{"compound": "As1 Au1 Bi2 Th4", "space_group": "P4/mmm, tetragonal", "method": "r2SCAN+rVV10", "formation energy [eV per atom]": -0.82}
{"compound": "N6 Ta3 Ti1", "space_group": "C2/m, monoclinic", "method": "r2SCAN", "formation energy [eV per atom]": -1.19}
{"compound": "O4 V2 Zn1", "space_group": "I41/a, tetragonal", "method": "r2SCAN+U", "formation energy [eV per atom]": -2.34}
{"compound": "As3 Cr2 In1", "space_group": "P1, triclinic", "method": "r2SCAN+rVV10", "formation energy [eV per atom]": -0.22}
{"compound": "TlLaCu6O8", "space_group": "Fm-3m", "method": "r2SCAN+U", "formation energy [eV per atom]": -1.12}
{"compound": "SnGeO", "space_group": "P-1", "method": "r2SCAN+rVV10", "formation energy [eV per atom]": -0.88}
{"compound": "Co1 Lu1 Mn1 Si2", "space_group": "P4/nmm, tetragonal", "method": "PBEsol", "formation energy [eV per atom]": -0.76}
{"compound": "Bi4 Ni6 O19", "space_group": "I23, cubic", "method": "r2SCAN", "formation energy [eV per atom]": -0.99}